First-principles data

Cl2 on Ge(100)-(2×1) with each dimer atom capped by a single Cl, coverage 0.78 × 10¹⁴ cm⁻², molecular state / r2SCAN+rVV10 (remark: at best metastable, as a reacted form is lower in r2SCAN+rVV10) / shortest adsorbate-surface Cl···Cl contact (non-bonded) 3.15 angstrom / largest adsorption-induced change in Cl-Cl bond length 0.008 angstrom